First-principles data

With PET-MAD-S 1.6 (machine-learned potential), we obtain for LiScTaCoCu2Al3 in Pm (+0.8% biaxial strain in the (001) plane) a cell volume per atom of 15 Å3/atom.
With DFT-r2SCAN, we obtain for Rb4CdZnSn2 in C2/m a calculated minimum direct band gap of 0.617 eV.
Calculations on Li3AsO4 in P-43n with SevenNet-0 (machine-learned potential) yield a cell volume per atom of 11 Å3/atom.
Calculations on trigonal PtAuPb2 in P-3m1 with DFT-r2SCAN yield a calculated Eg of 0.0 eV.